First-principles data

compound	symmetry	functional	remark	electronic density of states near the Fermi level (within about 0.2 eV) [states/eV per atom]
SnCoZr	P-62m	DFT (LDA)	doubtful: the average over energy may be far from the value at the Fermi level itself, and can even change the other way	0.354